{"formula": "Fe2TiO4", "sg": "C2/m", "measured": "Fe2TiO4 (phase not stated): ordered moment 4.2 μB (for Fe, 4.2 K); Fe2TiO4 (ulvöspinel, Fd-3m): saturation moment per atom 0.029 μB (in a saturating field, approximate; weak net moment of a nominal antiferromagnet)", "xc": "r2SCAN+U", "largest atom-resolved magnetic moment [Bohr magnetons]": 3.44, "μ0M [T]": 0.00, "min(E_non-FM) − EFM [meV per magnetic atom]": -52}